Calculated properties

An O atom (neighbours Ga at 1.80 Å (which has 4 O), Zn at 1.95 Å (4 O), In at 2.08 Å (3 O); 1.72 Å from the defect) at an O vacancy (charge 0; the missing O was bonded to 3 In and 1 Ga; nearest metals In at 2.2 Å, Ga at 2.2 Å, In at 2.4 Å, In at 2.8 Å and In at 3.0 Å) in underdense amorphous InGaZnO$_4$ of density 5.53 g/cm³ was studied in r2SCAN with half a core hole (remark: such values missed their lab check; a learned potential made the glass), where its shift of the onset of the O K-edge absorption (relative to the same atom without the defect) equals 0.69 eV and its shift of the centroid of the O K-edge absorption (relative to the same atom without the defect) equals 0.10 eV. P on Si's site in HfSiO4 (I41/amd) (charge -2, spin 1/2, about C1 symmetry) was studied in r2SCAN on HSE06 geometries (remark: this charge is never the stable one), where its net spin on all the Hf atoms equals 0.07 electrons, its net spin on all the O atoms equals 0.38 electrons, its net spin on all the P atoms equals 0.51 electrons and its net spin on all the Si atoms equals 0.04 electrons. Ba$_\text{Ge}$ in zincblende GeSi (each chemical potential set to the energy per atom of the pure element) was studied in DFT-HSE06 (remark: not converged with the cell's size; not checked against measurements), where its formation energy with Fermi level in mid gap equals 3.54 eV, its most stable charge with Fermi level in mid gap equals -1 e, its formation energy with Fermi level at valence band top (charge 0) equals 3.59 eV, its formation energy with Fermi level at valence band top (charge -1) equals 4.08 eV and its formation energy with Fermi level at valence band top (charge -2) equals 4.91 eV. Within LAK, F-substituted O site in an a-HfO$_2$ stack with TiN(111) electrodes on both sides and 5.2 more O per square nanometre (site coordinated to 1 Hf and 3 Ti, 1.9 Å from the electrode's surface plane at interface 1, 8.6×10¹³ cm⁻²) (remark: one site in one model; the defect moves or rebonds away from this site; unstable Bader basins) is found to have a number of Bader electrons that the electrode gains from the defect of 0.12 and a Bader charge of the F atom of -0.84 e.